Computed values

Ag2Bi3Sr3 in #63
functional: r2SCAN+rVV10
electrons per atom (filled shells, Ag 4d): 9.9
band centre from the Fermi level (filled shells, Ag 4d): -4.97 eV
electrons per atom (filled shells, Bi 6s): 1.8
band centre from the Fermi level (filled shells, Bi 6s): -10.87 eV
electrons per atom (filled shells, Bi 6p): 4.4
band centre from the Fermi level (filled shells, Bi 6p): -2.18 eV